Simulation summary

free-standing (100) slab of antipolar orthorhombic (Pbca) ZrO$_2$ with 6 cation layers, hkl in the 10.1 × 5.3 × 5.1 Å cell setting, 4 H$_2$O/27 Å² adsorbed on each face by r2SCAN+rVV10 (remark: the same calculation in HSE06 missed its lab check; some molecules are loosely bound and turn easily; sensitive to the arrangement of H; the k-mesh can miss a band edge) → ionization energy from the bulk VBM averaged over both surfaces 7.94 eV
a free-standing (011) film of 8 cation layers cut from polar orthorhombic (Pca21) HfO2, polar axis c, with 1 × (O replaced by 2 F) on each face per 37 Å² cell by r2SCAN+rVV10 (remark: not checked against measurements; it may have no barrier to the lower form; only metastable; the k-mesh can miss a band edge) → ionization energy (IE) of the surface toward which the polarization points 7.15 eV, ionisation energy I of the surface with negative bound charge 8.46 eV, electron affinity (EA) on the face with positive polarisation charge 3.27 eV, depth of the conduction band minimum below the vacuum level of the negative polar face 4.59 eV, computed energy band gap (counting any surface states) 3.9 eV